Computed values

With DFT (LDA), we obtain for a neutral interstitial Cu atom (Cuᵢ) in In₂PbBr₆ (R3) (periodic cell with 36 atoms) a calculated largest E_g near the Fermi energy of 1.119 eV and a calculated HOMO-LUMO energy gap ΔE_HL of 0.047 eV. Calculations on Nb on the Sc site (Nb_Sc) (next to 7 Ga) in Sc₄PdGa₃ (Pmm2) (on 1 of 16 sublattice sites) with DFT (PBEsol) yield an average DOS within approximately ±0.4 eV of the Fermi level of 0.785 states/eV per atom. Calculations on a (110)-oriented Mg₂ScPd surface (F4̄3m) (9.4 Å slab) with DFT (LDA) yield an average DOS within approximately ±0.2 eV of the Fermi level of 0.829 states/eV per atom. Calculations on a neutral O interstitial in Rb2Ti6O13 (C2/m) (42-atom cell) with GW (G₀W₀@r2SCAN) yield a calculated largest E_g near the Fermi energy of 4.631 eV and a calculated HOMO-LUMO energy gap ΔE_HL of 4.631 eV. Calculations on the (010) surface plane of yttrium monocarbide (YC) (C2/m) (3.5 Å slab) with DFT (PBEsol) yield an average DOS within approximately ±0.2 eV of the Fermi level of 0.828 states/eV per atom. With GAM, we obtain for the (010) surface of Ba2Zn2PAsO (Cm) (4.0 Å film) a calculated lowest direct bandgap of 0.554 eV. With DFT (r2SCAN), we obtain for CaIr₂Si (I4₁/amd) an average DOS within approximately ±0.4 eV of the Fermi level of 0.432 states/eV per atom. Calculations on ordered LaSe₀.₅S₀.₅ (P4/mmm) with DFT (PBEsol) yield a calculated E_g of 0.0 eV.